{"formula": "RbSbBrF3", "sg": "P-1", "case": "(001) surface, ending in F over Rb, from the bulk band edges", "xc": "r²SCAN", "electron affinity [eV]": 2.02}
{"formula": "monoclinic ZrO2", "sg": "P21/c, #14", "case": "F in an interstitial position next to a Si-on-Zr substitution", "xc": "PBE0", "remark": "Si_Zr–F_i can rearrange into a lower defect; F_i can rearrange into a lower defect", "association energy (Si_Zr^{×} + F_i′ -> (Si_Zr-F_i)′, positive if bound) [eV]": 0.88}